First-principles data

[PET-OMAD-S+D3(BJ) (machine-learned potential)] Sb2S3 in C2/m, sheet, 1 layer: formation energy per atom = -0.28 eV per atom
[PET-OMat-S+D3(BJ) (machine-learned potential)] Al2AsSb in R3m: formation energy per atom = -0.20 eV per atom
[SevenNet-0 (machine-learned potential)] Mo4GaS8 in F-43m: formation energy per atom = -0.82 eV per atom
[LAK] In₄AlAs₅ in R3m, No. 160: formation energy per atom = -0.46 eV per atom